formula & symmetry & functional & remark & ΔE_f [eV per atom] \\
\hline
Zr5NbFe3Zn3 & Cmm2, No. 35 & DFT (r2SCAN) & - & -0.15 \\
Mg8SiGe3O16 & Pm, No. 6 & DFT (r2SCAN) & - & -2.73 \\
IrNi5Zn6 & Cmmm, No. 65 & PET-OMat-S (machine-learned potential) & - & -0.24 \\
MgIn2 & Cm, No. 8 & PET-OMAD-S (machine-learned potential) & - & -0.05 \\
Y4Ni2Ru2Ga & Cm & optB88-vdW & doubtful: it includes the strain energy of another functional's geometry & -0.52 \\
Ge5Si & P31m & PET-OMAD-S (machine-learned potential) & - & 0.01 \\
Ti4In & Immm, No. 71 & PET-MAD-S 1.6 (machine-learned potential) & - & -0.12 \\
Ti5SbP2 & I4/mcm, No. 140 & rMS-RPBEl & doubtful: it includes the strain energy of another functional's geometry & -1.01 \\
La2Zn3Al6 & P-62m, No. 189 & DFT (r2SCAN) & - & -0.42 \\
HfPd4Au4 & I4/mmm, No. 139 & DFT (r2SCAN) & - & -0.47 \\
Mn2FeGeN & I4/mcm, No. 140 & DFT-PBEsol & - & -0.35 \\
IrNi2RuCu2 & C2/m, No. 12 & DFT-PBEsol & - & 0.10 \\
Rb3K3Cd6AsP5 & P31m, No. 157 & LAK & doubtful: it includes the strain energy of another functional's geometry & -0.49 \\
Bi8Te3 & R-3m, No. 166 & SCAN+rVV10 & - & -0.07 \\
Sr5Nb4O15 & P-3m1, No. 164 & DFT-PBEsol & - & -3.05 \\
InNbO4 & C2/c & DFT-PBEsol & - & -2.29 \\
UPb2TeO8 & P21/c, No. 14 & DFT-PBEsol & - & -1.83 \\
HfScNi2Al10 & I4/mmm, No. 139 & LAK & doubtful: it includes the strain energy of another functional's geometry & -0.44 \\
Al3P2Sb & Imm2, No. 44 & OFR2 & doubtful: it includes the strain energy of another functional's geometry & -0.47 \\
Li7Mg5Ni4Ag2 & Cm, No. 8 & hybrid DFT (HSE06) & doubtful: it includes the strain energy of another functional's geometry & -0.01 \\
La3Ir & Pnma & DFT (r2SCAN) & - & -0.53 \\
Ti5C4O & Immm, No. 71 & DFT (LDA) & doubtful: it includes the strain energy of another functional's geometry & -1.39 \\
Ni6Cu2SnPb11 & Pm, No. 6 & hybrid DFT (HSE06) & - & 0.06 \\
ThZr2O6 & C2/m, No. 12 & DFT (LDA) & doubtful: it includes the strain energy of another functional's geometry & -3.93 \\